{"formula": "2H-BaNiO₃", "sg": "P6₃/mmc", "case": "temperature: 900, bands: hse06, carriers: electrons, doping: 19", "xc": "AMSET without the carriers' screening of phonons (r2SCAN's bands fitted to HSE06's, with spin-orbit coupling)", "Seebeck coefficient calculated with AMSET at 900 K and an electron concentration of 10¹⁹ cm⁻³ [uV/K]": -643, "maximum n-type power factor at 900 K (AMSET) [μW/(cm K²)]": 2.7, "AMSET-calculated best-axis power factor (PF) at 900 K, maximized over electron concentration [μW/(cm K²)]": 5.1, "ratio of the maximum n-type power factor along the best axis to the worst-axis power factor at the same carrier concentration (AMSET, 900 K)": 3.5, "ZT at optimal n-type doping (T = 900 K, assumed κL)": 0.23}
{"formula": "tetragonal InBP₂", "sg": "I4̄2d", "xc": "r2SCAN+rVV10", "formation enthalpy [eV atom⁻¹]": -0.21}
{"formula": "cubic Ta₂Co₂₁B₆", "sg": "Fm3̄m", "xc": "DFT-r2SCAN", "volumetric mass density [g/cm3]": 9.69, "energy relative to competing phases [meV atom⁻¹]": 10, "E_coh [eV atom⁻¹]": 5.46, "electronic DOS g(EF) [per eV per atom]": 0.72}
{"formula": "monoclinic LiSb₃O₈", "sg": "P2₁/c", "xc": "r2SCAN, averaged at 300 K, over all directions", "avg. mh* [m0]": 8.93}
{"formula": "monoclinic Sc₃RuC₄", "sg": "C2/m", "case": "spin-orbit: if heavy", "xc": "DFT-r2SCAN", "phonon-limited resistivity at room temperature along the most conductive direction (r2SCAN, with any spin-orbit correction) [micro-ohm cm]": 25.15, "ratio of worst-direction to best-direction resistivity in r2SCAN, after any SOC correction": 3.54, "r2SCAN Ziman electron-phonon resistivity at 77 K, SOC-corrected where applicable [micro-ohm cm]": 4.47, "phonon-limited TCR at room temperature (r2SCAN, including any SOC correction) [% per K]": 0.438, "Drude relaxation time at room temperature (r2SCAN, with any spin-orbit correction) [fs]": 14.2, "plasma frequency (r2SCAN, with any SOC correction) [eV]": 2.74}
{"formula": "orthorhombic CsRbCd₂MnTe₄", "sg": "Ima2", "xc": "r2SCAN+rVV10", "volumetric mass density [g/cm3]": 5.16, "energy relative to competing phases [meV atom⁻¹]": 17, "E_coh [eV atom⁻¹]": 2.83}
{"formula": "cubic P₄S₆", "sg": "F4̄3m", "xc": "DFT-HSE06", "n-type Fermi surface complexity factor Nv*K* from HSE06": 5.5, "smallest principal electron effective mass (HSE06) [m0]": 0.60, "largest principal electron effective mass (HSE06) [m0]": 0.60, "HSE06 minimum direct CB1–CB2 splitting near the CBM [eV]": 0.08, "assured Fermi surface complexity factor for electrons from HSE06": 5.5, "assured HSE06 electron DOS effective mass [m0]": 1.88}
{"formula": "NaLi2Bi", "sg": "Fm-3m", "case": "temperature: 300, bands: hse06, carriers: electrons, doping: 19", "xc": "r2SCAN's bands fitted to HSE06's (with spin-orbit coupling)", "Eg of the adopted band structure in HSE06 with spin-orbit interaction [eV]": 0.21}
{"formula": "trigonal Mg₂CdTe₃", "sg": "P3m1", "case": "wavelength: 355, thickness: 2000, diameter: 80, bias: 5, gap: HSE06, bands: semilocal", "xc": "AMSET (on r2SCAN's bands)", "electron drift mobility in the photodiode [cm²/Vs]": 253.2, "photodiode hole mobility μh [cm²/Vs]": 44.3}
{"formula": "monoclinic HfSe₃", "sg": "P2₁/m", "case": "temperature: 300", "xc": "Boltzmann equation in r2SCAN+rVV10", "directionally averaged lattice thermal conductivity κL at room temperature from the r2SCAN phonon BTE [W/(m K)]": 4.61, "vdW-corrected r2SCAN phonon thermal conductivity κph in the direction of poorest heat conduction at room temperature [W/(m K)]": 0.88, "max/min LTC anisotropy at room temperature (DFT-r2SCAN + BTE)": 9.63, "mean relative phonon linewidth at room temperature (dispersion-corrected r2SCAN) [%]": 2.1, "fraction of the phonon thermal conductivity carried by interband tunneling at room temperature (r2SCAN BTE) [%]": 2.00}
{"formula": "monoclinic Bi₂SbAsO₈", "sg": "P2₁", "xc": "r2SCAN+rVV10 with the gap of HSE06, with independent particles", "largest principal value of the long-wavelength refractive index n∞": 2.22, "WDD single-effective-oscillator energy Eo [eV]": 8.4}
{"formula": "monoclinic CsRb₅BaSi₈O₂₀", "sg": "Pm", "case": "temperature: 300", "xc": "DFT-r2SCAN", "max. principal κL (300 K, BTE, r2SCAN) [W/(m K)]": 0.54, "mean κ_lat at room temperature with no phonon–isotope scattering (r2SCAN phonon BTE) [W/(m K)]": 0.50, "fractional four-phonon contribution to the inverse lifetime of heat-carrying phonons at room temperature from Boltzmann transport theory at the r2SCAN level [%]": 20.0, "phonon mean free path at which the normalized cumulative κL reaches 0.5 (BTE with r2SCAN, T = 300 K) [nm]": 1.4, "κph,a (300 K, r2SCAN BTE) [W/(m K)]": 0.49, "lattice thermal conductivity along the b axis at room temperature (BTE, r2SCAN) [W/(m K)]": 0.54}
{"formula": "La3Cu3Bi4", "sg": "I-43d", "xc": "DFT-r2SCAN", "bulk modulus K [GPa]": 67}
{"formula": "Hf2TiNbN4", "sg": "R-3m", "xc": "a learned potential, on a structure that the potential relaxed and DFT didn't", "equilibrium volume V0 from ML force field relaxation only (no DFT relaxation) [Å³/atom]": 10.81, "MLIP formation energy (MLIP-relaxed structure, no DFT relaxation) [eV atom⁻¹]": -1.665, "ΔE_MLIP vs. competing phases (MLIP-relaxed, not DFT-relaxed) [meV atom⁻¹]": 55}
{"formula": "orthorhombic BaSrGe", "sg": "Pnma", "case": "temperature: 300", "xc": "DFT-r2SCAN", "max. principal κL (300 K, BTE, r2SCAN) [W/(m K)]": 1.07, "mean κ_lat at room temperature with no phonon–isotope scattering (r2SCAN phonon BTE) [W/(m K)]": 0.99, "fractional four-phonon contribution to the inverse lifetime of heat-carrying phonons at room temperature from Boltzmann transport theory at the r2SCAN level [%]": 12.4, "phonon mean free path at which the normalized cumulative κL reaches 0.5 (BTE with r2SCAN, T = 300 K) [nm]": 9.3, "κph,a (300 K, r2SCAN BTE) [W/(m K)]": 0.84, "lattice thermal conductivity along the b axis at room temperature (BTE, r2SCAN) [W/(m K)]": 1.07}
{"formula": "ZnN2O2F4", "sg": "Pmmn", "case": "(100) surface", "xc": "r2SCAN+rVV10", "specific surface energy [J m-2]": 0.25}
{"formula": "orthorhombic Ti₆Ru₆AsP₅", "sg": "Imm2", "xc": "DFT-r2SCAN", "volumetric mass density [g/cm3]": 7.46, "energy relative to competing phases [meV atom⁻¹]": 23, "E_coh [eV atom⁻¹]": 5.80, "electronic DOS g(EF) [per eV per atom]": 0.81}
{"formula": "K2Nd3Te2Se2S", "sg": "R3m", "xc": "r2SCAN+rVV10", "remark": "4f moments left out", "magnetic moment per atom [μB per atom]": 0.00}
{"formula": "rhombohedral LiVS₂", "sg": "R3m", "xc": "DFT-PBEsol", "modulus of rigidity [GPa]": 62, "Young's modulus E [GPa]": 150}
{"formula": "monoclinic NaPrFeAlO₆", "sg": "P2₁/m", "xc": "r2SCANh", "V/N [Å³/atom]": 10.2}
{"formula": "CdBi2O", "sg": "Pmna", "case": "wavelength: 1550, thickness: 10", "xc": "r2SCAN, for the best-conducting or the mean polarisation", "remark": "above a zero of ε1 at 5.35 eV that is too damped to count", "lowest plasmon resonance energy (max-conductivity or avg. polarization) [eV]": 10.56}
{"formula": "rhombohedral ThMn₃NiP₁₂", "sg": "R3̄", "xc": "DFT-r2SCAN", "volumetric mass density [g/cm3]": 5.63, "energy relative to competing phases [meV atom⁻¹]": 38, "E_coh [eV atom⁻¹]": 4.11, "electronic DOS g(EF) [per eV per atom]": 0.03}
{"formula": "tetragonal IrZnIn₂", "sg": "P4₂/mnm", "case": "temperature: 600, bands: hse06, carriers: holes, doping: 19", "xc": "r2SCAN's bands fitted to HSE06's (with spin-orbit coupling)", "Eg of the adopted band structure in HSE06 with spin-orbit interaction [eV]": 0.44}
{"formula": "Cs2BaW2O8", "sg": "C2/c", "case": "temperature: 300", "xc": "Boltzmann equation in the hybrid HSE06", "mean ratio of phonon linewidth to phonon frequency at room temperature from the Boltzmann equation with HSE06 force constants [%]": 11.88}